reaction Ni(CH2CHCH)(Cp)* → Ni(Cp)* + CH2CHCH* on Ni-terminated δ-Ni2Si(100) (axes b < a < c) by harmonic transition-state theory on rev-vdW-DF2 (remark: this method missed its lab check on barriers) => log10 of the forward rate constant in s⁻¹ (200 °C) 9.3, log10 of the forward rate constant in s⁻¹ (300 °C) 10.0, log10 of the forward rate constant in s⁻¹ (400 °C) 10.5, log10 of the backward rate constant in s⁻¹ (300 °C, per site at unit coverages) 10.3
amorphous Al₂O₃ with a surface F density of 7.2 nm⁻², reaction MoO2Cl2 → MoO2Cl* + Cl* at a full inhibitor layer of aniline (bound by aniline → aniline*; 0.9 per nm²), 1.11 nm² cell, gas at 10 Pa by transition-state theory on rev-vdW-DF2//r²SCAN+rVV10 (remark: not checked against measurements; from a constrained structure, not a true saddle; one patch of a glass that a learned potential made; the constraint may raise the top; the slab has a lower form; with estimated vibrations) => Arrhenius activation energy of the reaction from the adsorbed state (400 °C) 0.65 eV, log10 of the rate constant of the reaction from the adsorbed state in s⁻¹ (400 °C) 8.4, log10 of the forward rate per site in s⁻¹, ignoring the reverse reaction (400 °C) 0.4
one Ta atom on suspended single-layer 1T-PtS₂ with a closest-spaced pair of V_S, one per face by RPBE on r²SCAN+rVV10 geometries (remark: the same calculation in r2SCAN+rVV10 missed its lab check; the empty opening is metastable; a lower state that displaces an atom of the sheet isn't counted) => binding energy (at its deepest site, against the free atom, positive if bound) 7.64 eV
bare Mo(110) surface, O atom (bonded to C, and to 3 Mo of the surface) of intact adsorbed acetic acid, coverage 0.89 per nm² by r²SCAN ΔSCF on r²SCAN+rVV10 geometries => core-level O 1s binding energy (from the Fermi level, calibrated to one measured line) 531.77 eV